the surface reaction CHCHCCH(O)CH2CH2CC(ads) + O(ads) → CCHCCH(O)CH2CH2CC(ads) + OH(ads) on Ir(100) was studied in RPBE//rev-vdW-DF2 (remark: not checked against measurements), where its reaction energy relative to isolated adsorbed species, without coadsorbate interactions equals 0.24 eV.
the elementary step cyclo[CH2CH2CH2CH2CH2CH2CHCH]* → cyclo[CH2CH2CH2CHCH2CH2CHCH]* + H* on the Rh(100) surface was studied in RPBE//rev-vdW-DF2 (remark: not checked against measurements), where its reaction energy relative to isolated adsorbed species, without coadsorbate interactions equals 0.81 eV.